DFT results

hydroxylated (101) face of α-cristobalite SiO2 with 4.9 OH nm⁻² present as single silanols, band of the Si-O stretch of O bonded to Al and Si (mixed with the Al-O stretch of O bonded to Al and Si; one mode per cell) at the reacting site after the step O-SiMe3* + AlMe3 → O-AlMe2* + SiMe4 (earlier: SiMe3(NMe2) binds at O-H and loses NMe2 as HNMe2), cell area 1.6 nm²
functional: r2SCAN+rVV10
remark: the product may have lower forms
mean length of the stretching bonds: 1.589 Å
Cartesian force constant between the bond's two atoms (along the bond): 31.6 eV/Å²
share of the named motion in the band: 76 %